Computed values

Q: What does PBEsol give for Ni grown pseudomorphically on Ti(0001) (remark: the same calculation in r2SCAN+rVV10 missed its lab check on wetting; the slab's magnetism may be an artefact)?
A: The formation energy per atom of monolayer 1 relative to the unstrained bulk metal (negative = wetting) is -0.31 eV, the ΔE per atom for adding monolayer 2 from unstrained bulk metal is 0.87 eV, the ΔE per atom for adding monolayer 3 from unstrained bulk metal is 0.41 eV, the energy per unit area to cover the bare substrate with one monolayer taken from the bulk metal is -0.68 J m-2, the cohesive energy per atom of the first monolayer on the substrate, including film–substrate bonding, vs. free atoms (positive = bound) is 5.77 eV and the subsurface burial energy of the first monolayer, per atom (negative if burial is favored) is 0.21 eV.

Task: estimate the r2SCAN result for sodium replacing hafnium in baddeleyite-type HfO2 (spin state with total moment 2 μB for defect charge +1 and 1 μB for defect charge 0) (remark: the same atoms are lower as another defect; one charge would lose its carrier to a band; such energies were too low in their lab check).
Answer: photon energy of vertical emission on electron capture at charge +1, if radiative 3.55 eV

Task: estimate the optB88-vdW//r2SCAN+rVV10 result for Mo(CO)6 adsorbed on a full inhibitor layer of acetylacetone (enol) (bound by Hacac → C5H7O2* + ½ H2; 2.7 per nm²) on pristine W(110) (lateral cell area: 1.48 nm²) (remark: not checked against measurements).
Answer: molecular adsorption energy (negative if bound) -0.50 eV

Task: estimate the RPBE result for O at the Σ9 (114)[1-10] symmetric tilt grain boundary in bcc Mo (1.19 solute atoms per nm²) (remark: the same calculation in r2SCAN missed its lab check).
Answer: segregation energy at the most favorable segregation site, referenced to the lowest-energy bulk Mo site (negative means segregation is favorable) -2.20 eV